{"formula": "(100)-oriented AgCuNiSn surface", "sg": "Ama2", "case": "8.7 Å thick film", "xc": "r2SCAN meta-GGA", "mean nearest-neighbour (NN) spacing [Å]": 2.605, "film thickness measured between the outermost atomic centers [Å]": 7.224, "smallest interatomic separation [Å]": 2.534}
{"formula": "Rh4Co", "sg": "I4/m", "case": "(110) surface, 8.3 Å film", "xc": "r2SCAN meta-GGA", "mean nearest-neighbour (NN) spacing [Å]": 2.564, "film thickness measured between the outermost atomic centers [Å]": 7.313, "smallest interatomic separation [Å]": 2.537}
{"formula": "(11-20)-oriented Ba₂AuO₂Br surface", "sg": "R-3m", "case": "4.3 Å thick film", "xc": "HSE06 hybrid DFT", "mean nearest-neighbour (NN) spacing [Å]": 2.337, "film thickness measured between the outermost atomic centers [Å]": 2.339, "smallest interatomic separation [Å]": 1.986}
{"formula": "(11-20)-oriented HgZn₃S₃Te surface", "sg": "P3m1", "case": "4.0 Å thick film", "xc": "HSE06 hybrid DFT", "mean nearest-neighbour (NN) spacing [Å]": 2.327, "film thickness measured between the outermost atomic centers [Å]": 2.878, "smallest interatomic separation [Å]": 2.260}
{"formula": "MnFeAl2", "sg": "I-4m2", "case": "(100) surface, 5.4 Å film", "xc": "DFT (PBEsol)", "mean nearest-neighbour (NN) spacing [Å]": 2.530, "film thickness measured between the outermost atomic centers [Å]": 3.695, "smallest interatomic separation [Å]": 2.425}
{"formula": "HgSbAs", "sg": "R3m", "case": "(11-20) surface, 3.9 Å film", "xc": "DFT (PBEsol)", "mean nearest-neighbour (NN) spacing [Å]": 2.677, "film thickness measured between the outermost atomic centers [Å]": 1.861, "smallest interatomic separation [Å]": 2.590}
{"formula": "Ca₂CuO₃ (dicalcium cuprate)", "sg": "Immm", "case": "(100) surface plane, 9.7 Å thick film", "xc": "r2SCAN meta-GGA", "mean nearest-neighbour (NN) spacing [Å]": 2.011, "film thickness measured between the outermost atomic centers [Å]": 8.054, "smallest interatomic separation [Å]": 1.892}
{"formula": "GeS (germanium(II) sulfide)", "sg": "P3m1", "case": "two-dimensional crystal, 3 ML", "xc": "rVV10", "mean nearest-neighbour (NN) spacing [Å]": 2.442, "separation of the outermost nuclei along the surface normal [Å]": 10.39, "mean interlayer distance [Å]": 4.518}